| Compound | Space group | Case | Theory | Remark | Result |
|---|---|---|---|---|---|
| Ag5Pd4 | C2/m, monoclinic | Pt at the Pd position (next to 8 Ag and 4 Pd), 1 out of 16 | r²SCAN | - | mean density of states in a window of roughly ±0.4 eV centred on E_F 0.401 states/eV per atom |
| AuTi4C2As(11-20) surface | P-6m2, hexagonal | 4.6 Å slab | r²SCAN | - | mean density of states in a window of roughly ±0.2 eV centred on E_F 0.583 states/eV per atom |
| Pt3Se4Te2 | - | neutral Pt vacancy (next to 3 Se and 3 Te) in a sheet, 27-atom cell, chemical potentials of the pure elements | r²SCAN | - | formation enthalpy 3.02 eV |
| Au2LaGe2 | I4/mmm, tetragonal | neutral Au vacancy, cell size N_atoms = 25 | mBEEF | - | mean density of states in a window of roughly ±0.4 eV centred on E_F 0.324 states/eV per atom |
| Cu3PdPt2 | P4/mmm, tetragonal | neutral antisite Pd on the Cu sublattice (next to 4 Cu and 8 Pt), cell size N_atoms = 54 | r²SCAN | - | mean density of states in a window of roughly ±0.4 eV centred on E_F 0.951 states/eV per atom |
| high-pressure clinoenstatite (magnesium metasilicate) | - | Ge at the Si position, 1 out of 12 | r²SCAN | - | unit cell dimension a 9.408 angstrom; unit-cell edge length b 8.833 angstrom; lattice constant c 5.007 angstrom; average nearest-neighbor distance at the 4-coordinate dopant site 1.756 angstrom; change in average atomic volume 0.693 % |
| CrV | Fd-3m, cubic | - | r²SCAN | - | volume 12.1 Å³/atom |
| AgSr4 | Fmmm, orthorhombic | - | PET-OMat-S (machine-learned potential) | - | volume 44.5 Å³/atom |
| Ni2Pd2Co | I4/mmm, tetragonal | neutral interstitial H atom, 25-atom cell, chemical potentials of the pure elements | r²SCAN | - | formation enthalpy 0.16 eV |
| Co8Mo | I4/mmm, tetragonal | - | BEEF-vdW | doubtful | calculated band-gap energy 0.00 eV |
| RuFeLaGe2 | I-4m2, tetragonal | neutral Ru vacancy, 25-atom cell, chemical potentials of the pure elements | PBEsol | doubtful: the cells may be in different spin or electronic states, so their differences needn't come from the stated change | formation enthalpy 0.82 eV |
| Sr2CaIr | Pnma | (010) surface, 9.7 Å film | r2SCAN+SOC | - | mean density of states in a window of roughly ±0.2 eV centred on E_F 0.384 states/eV per atom |
| ZnBa4 | I4/m, tetragonal | - | PBEsol | - | mean density of states in a window of roughly ±0.4 eV centred on E_F 1.220 states/eV per atom |
| InCdSbS(11-20) surface | R3m, rhombohedral | 8.8 Å slab | PBEsol+D3(BJ) | doubtful: it includes the strain energy of another functional's geometry | surface energy per unit area 0.55 J/m2 |
| AlTi4C2S | P-6m2, hexagonal | neutral Ti vacancy (site 1 of 2), 32-atom cell, chemical potentials of the pure elements | rev-vdW-DF2 | doubtful: it includes the strain energy of another functional's geometry | formation enthalpy 4.94 eV |
| ZnNiAs | P4/nmm, tetragonal | - | PBEsol+DMFT | - | largest paramagnetic-state d-shell local moment at long times 0.056 Bohr magnetons; max. instantaneous d moment 0.950 Bohr magnetons; quasiparticle mass renormalisation 1.204 |
| ordered Zr0.75Ti0.25NH | I4mm, tetragonal | - | PET-MAD-S 1.6 (machine-learned potential) | - | volume 11.3 Å³/atom |
| In2AlN2As | Imm2 | - | HSE06 | - | calculated band-gap energy 0.00 eV |
| Pb2CaTe3(010) surface | Immm, orthorhombic | 6.4 Å slab | HSE06 | - | calculated E_g (direct) 1.919 eV |
| VMg6CaO8 | P4/mmm, tetragonal | neutral antisite vanadium on the Mg sublattice (site 2 of 3), cell size N_atoms = 32 | r²SCAN | - | mean radial shift ⟨Δr⟩ of the defect's first neighbours (negative if inward) 0.031 angstrom; largest displacement of a host atom 0.042 angstrom |
| PdSrSi3(100) surface | I4mm, tetragonal | 8.5 Å slab | HSEsol | doubtful | mean density of states in a window of roughly ±0.2 eV centred on E_F 0.283 states/eV per atom |
| Ga2VNb3C2 | P3m1, trigonal | - | LDA | - | mean density of states in a window of roughly ±0.2 eV centred on E_F 0.489 states/eV per atom |
| AlIn17As18 | R3m | - | r2SCAN+D4 | - | calculated max. energy gap near E_F 0.318 eV; calculated occupied-unoccupied gap 0.318 eV |
| In3CuCa3Si2 | P31m, trigonal | - | OFR2 | - | mean density of states in a window of roughly ±0.4 eV centred on E_F 0.261 states/eV per atom |
| NbTi4N4(100) surface | I4/m, tetragonal | 13.3 Å slab | r2SCAN+rVV10 | - | surface energy per unit area 2.73 J/m2 |
| ZnGePAs | I212121 | - | AM05 | - | calculated band-gap energy 0.81 eV |
| NbTi3O8 | Pmm2 | - | r²SCAN | - | unit cell dimension a 3.857 angstrom; unit-cell edge length b 6.069 angstrom; lattice constant c 8.923 angstrom |
| ordered AlP0.4As0.6 | C2, monoclinic | - | HSE06 | - | enthalpy of formation -0.67 eV atom⁻¹ |
| Al5Ni2Ta | I4/mmm, tetragonal | W at the Ta position, 1 out of 5 | PBEsol | - | substitution energy E_sub 1.10 eV |
| PtCo4Fe | P6/mmm, hexagonal | - | MACE-MPA-0 (machine-learned potential) | - | enthalpy of formation 0.00 eV atom⁻¹ |
| zinc aluminum selenide (ZnAl2Se4) | P-42m, tetragonal | Cu at the Zn position, 1 out of 8 | r²SCAN | - | unit cell dimension a 5.433 angstrom; lattice constant c 5.664 angstrom; average nearest-neighbor distance at the 4-coordinate dopant site 2.419 angstrom; change in average atomic volume -0.186 % |
| Zn4AuPtLa2 | Amm2, orthorhombic | - | r²SCAN | - | unit cell dimension a 7.058 angstrom; unit-cell edge length b 4.544 angstrom; lattice constant c 10.06 angstrom |